DFT results

HSE06 on r²SCAN+rVV10 geometries run on 5-layer stack of MoS2 in AbA BcB AbA BaB CbC stacking, stacking sequence read from the bottom up, capital letters denote anions (remark: not checked against measurements) finished: conduction band minimum at K relative to the top vacuum level = -4.214 eV, layer 1 character of the conduction-band minimum (bottom layer = 1) = 0.00 %, layer 2 character of the conduction-band minimum (bottom layer = 1) = 0.00 %, layer 3 character of the conduction-band minimum (bottom layer = 1) = 0.00 %, layer 4 character of the conduction-band minimum (bottom layer = 1) = 0.00 %, layer 5 character of the conduction-band minimum (bottom layer = 1) = 100 %
CCSD(T)//ωB97X-D3(BJ) run on gas-phase dissociative ionization e⁻ + EtC≡CEt → CH3CH2CCCH2⁺ + CH3 + 2 e⁻, parent molecule: 3-hexyne finished: thermochemical reaction threshold ΔE(0 K) = 11.09 eV
RPBE-D3//r²SCAN+rVV10 run on CH4(ads) on a-SiO2, Si-CH3 site density 4.1 /nm², coverage 0.69 × 10¹⁴ cm⁻², molecular state (remark: not checked against measurements; one small patch, and a learned potential made the glass) finished: adsorption energy, defined as E(adsorbate/surface) − E(surface) − E(free adsorbate) = -0.24 eV
ωB97M-V/SMD//B3LYP-D4 with no outer waters run on aqueous [CeF3(H2O)5]⁺, dodecahedral, singlet finished: energy of the highest occupied molecular orbital = -12.138 eV, orbital energy of the possibly diffuse LUMO = -1.770 eV, continuum solvation free energy ΔG_solv = -421.8 kJ mol⁻¹, dipole moment about the center of mass = 11.75 D
r²SCAN+rVV10 run on In3AlAs4 (P-43m), point defect Cr_Al, ordered alloy finished: nearest-neighbour Cr–As distance, charge state +1 = 2.42 angstrom, off-centre displacement of the Cr atom at charge +1 = 0.01 angstrom, nearest-neighbour Cr–As distance, charge state 0 = 2.46 angstrom, off-centre displacement of the Cr atom at charge 0 = 0.10 angstrom, nearest-neighbour Cr–As distance, charge state -1 = 2.49 angstrom, off-centre displacement of the Cr atom at charge -1 = 0.00 angstrom
scalar-relativistic r²SCAN run on Ga–Au pair (neutral atoms, isolated), spin treatment: unrestricted, state: lowest found finished: net number of unpaired electrons at 1.4 Å = 0.00, net number of unpaired electrons at 1.5 Å = 0.00, net number of unpaired electrons at 1.6 Å = 0.00, net number of unpaired electrons at 1.8 Å = 0.00, net number of unpaired electrons at 2 Å = 0.00, net number of unpaired electrons at 2.2 Å = 0.00
transition-state theory on optB88-vdW//r²SCAN+rVV10 run on Ru(0001) (clean surface), (cyclopentadienyl)tris(dimethylamido)hafnium adsorbed on a full inhibitor layer of diethyl sulfide (bound by Et2S → C2H5S* + C2H5*; 2.5 per nm²), less one molecule per cell,, 1.57 nm² supercell (remark: not checked against measurements; with estimated vibrations) finished: Arrhenius activation energy of molecular desorption at 250 °C = 1.75 eV, log10 of the first-order rate constant for molecular desorption in s⁻¹ at 150 °C = 3.0, log10 of the first-order rate constant for molecular desorption in s⁻¹ at 250 °C = 7.0, log10 of the first-order rate constant for molecular desorption in s⁻¹ at 350 °C = 9.7
PBEsol + Boltzmann transport with electron-phonon scattering run on Hg3Tl (Pm-3m) (remark: the same calculation in r2SCAN missed its lab check on Hall coefficients for a constant mean free path) finished: 295 K ordinary Hall coeff. (low field, − for electrons, + for holes) = -3.80 ×10⁻¹⁰ m³/C, phonon-limited Hall mobility μ_H at 295 K = 18 cm²/Vs
HSE06 ΔSCF on r²SCAN+rVV10 geometries run on amorphous Al2O3 with a surface OH density of 7.2 nm⁻², C atom (in C3H9Si; bonded to 3 H and Si; one of 3 alike) of the adsorbed product of the step O-H* + SiMe3(NMe2) → O-SiMe3* + HNMe2, at a coverage of 0.90/nm² (remark: not checked against measurements; one small patch, and a learned potential made the glass; the surface is metastable, as it has a lower form; the product may have lower forms) finished: C 1s binding energy shift vs. C bound to 3 H and Si in gas-phase DMATMS = -1.04 eV
DFT-HSE06 run on C (Fd-3m), interstitial Mg finished: nearest-neighbour Mg–C distance, charge state +2 = 1.72 angstrom, nearest-neighbour Mg–C distance, charge state +1 = 1.72 angstrom, nearest-neighbour Mg–C distance, charge state 0 = 1.71 angstrom
scalar-relativistic CCSD(T) run on Sc–Tc pair (neutral atoms, isolated), state: lowest found, energy reference: free atoms (remark: not checked against measurements) finished: interatomic potential energy U(r) at r = 0.9 Å = 176.2 eV, interatomic potential energy U(r) at r = 1 Å = 105.0 eV, interatomic potential energy U(r) at r = 1.1 Å = 63.03 eV, interatomic potential energy U(r) at r = 1.2 Å = 37.28 eV, interatomic potential energy U(r) at r = 1.3 Å = 21.08 eV, interatomic potential energy U(r) at r = 1.4 Å = 10.99 eV
optB88-vdW//rev-vdW-DF2 run on reaction AlH2(N(CH3)3)* → AlH(N(CH3)3)* + H* on Al-terminated γ-TiAl(110) (remark: this method puts whole depositions too far uphill) finished: ΔE_rxn (species adsorbed separately) = -0.20 eV
DFT-r2SCAN run on Cl at the coincidence interface of Mo(110) with Si-terminated 3C-SiC(111), substituting for Mo 1.5 Å from the interface plane, one solute atom per 0.84 nm², matched at 6:5 surface cells, rotated by 19.5°, SiC strained by 2.3% and 0.2% (remark: not checked against measurements; an idealized interface, with no sites tried inside the SiC) finished: segregation energy relative to a substitutional site in bulk Mo (negative = favorable segregation) = -2.19 eV
rev-vdW-DF2//r²SCAN+rVV10 run on bare W(110), reaction [C2H3O2]* + Mo(NtBu)2(NMe2)2 → NMe2* + [C2H3O2]Mo(NtBu)2(NMe2)* (Mo(NtBu)2(NMe2)2 = bis(tert-butylimido)bis(dimethylamido)molybdenum) at a full inhibitor layer of acetic acid (bound by AcOH → C2H3O2* + ½ H2; 7.4 per nm²), 1.48 nm² cell (remark: not checked against measurements; from a constrained structure, not a true saddle) finished: TS energy relative to separated reactants = 6.84 eV, activation barrier relative to the adsorbed state = 7.41 eV
DFT-HSE06 run on monoclinic HfO2 (P21/c), S on O's site, charge +3, spin 1/2, on the O site with 3 Hf at a mean 2.08 Å, about C1 symmetry, nucleus: O with 3 Hf at 2.06 to 2.15 Å, 2.53 Å from the atom with the most spin (remark: this charge is never the stable one) finished: integrated p spin density inside the atomic PAW sphere = 0.072 electrons
DFT-r2SCAN run on zinc-blende-type AlN alloyed with Er at a cation fraction of 33.3%, σ = 0, single SQS configuration, Al32Er16N48 (remark: not checked against measurements) finished: energy relative to the wurtzite phase = 96.6 meV per formula unit
scalar-relativistic ωB97M-V run on Ne–In pair (neutral atoms, isolated), lowest-lying state found, classical elastic scattering, repulsive part of the interaction, vs. relative kinetic energy (remark: not checked against measurements) finished: momentum transfer cross-section σ_mt at a collision energy of 100 eV = 3.46 Å², momentum transfer cross-section σ_mt at a collision energy of 300 eV = 2.03 Å², momentum transfer cross-section σ_mt at a collision energy of 1000 eV = 0.993 Å², momentum transfer cross-section σ_mt at a collision energy of 3000 eV = 0.466 Å²
CCSD(T)//ωB97X-D3(BJ) run on gas-phase dissociative ionization e⁻ + GeH2(thf) → GeH2⁺ (as loosely held pieces) + THF + 2 e⁻, thf: tetrahydrofuran (remark: not checked against measurements) finished: thermochemical reaction threshold ΔE(0 K) = 9.66 eV
DFT (LDA) run on anatase TiO2:Y,Li (2 Y replacing Ti, 2 interstitial Li, 8-formula-unit cell), lowest in energy of the arrangements tried, cell shape and volume relaxed (remark: the same calculation in r2SCAN+rVV10 missed its lab check; the anatase cell is partly reconstructed; these methods wrongly put other TiO2 phases below rutile) finished: E_rel (rutile reference) = -74.4 meV per formula unit
HSE06 on r²SCAN+rVV10 geometries run on antiparallel bilayer PtSe2 with AbC AcB stacking, ε_biaxial = +4%, registry given bottom first, anions in caps (remark: not checked against measurements) finished: calculated band gap = 0.90 eV
DFT-PBEsol run on NbNiAs2 (Pnma), after r2SCAN structural relaxation, unit cell with b < a < c finished: v_F (Fermi-surface average) = 3.51 ×10⁵ m/s
PBEsol (partly with r²SCAN force constants) + T-matrix and Boltzmann transport run on wurtzite GaN, point defect Cr_Ga, orientation-averaged, defect charge +1, spin moment 2 μ_B, concentration 1·10²⁰ cm⁻³, neglecting scattering by free electrons and holes (remark: the same calculation in r2SCAN missed its lab check on dopants that give free carriers; the defect's scattering is probably a little low; leaves out scattering by the defect's spin or reorientation; the change in the bonds probably reaches beyond the atoms calculated; from a small supercell, whose images affect the defect strongly) finished: phonon heat conductivity at a temperature of 200 K = 287 W/m·K, phonon heat conductivity at a temperature of 400 K = 129 W/m·K, phonon heat conductivity at a temperature of 600 K = 83.6 W/m·K
DFT-HSE06 run on an adatom of Ni on free-standing monolayer 1T-HfSe2 (remark: depends on the cell's size; the same atoms are lower as another defect; such values missed their lab check) finished: E(2+/+) - E_VBM = -0.39 eV, E_CBM - E(2+/+) = 1.76 eV, ε(+2/+1) − E_vac = -6.53 eV
HSE06-D3(BJ)//r²SCAN+rVV10 run on Cu2O(100) with 5.6 bridging OH/nm² (model of native copper oxide), tetrakis(dimethylamido)hafnium adsorbed on a full inhibitor layer of acetylacetone (enol) (bound by Hacac + OH* → C5H7O2* + H2O; 2.8 per nm²), 1.43 nm² supercell (remark: not checked against measurements) finished: E_ads of the molecule (negative = bound) = -0.65 eV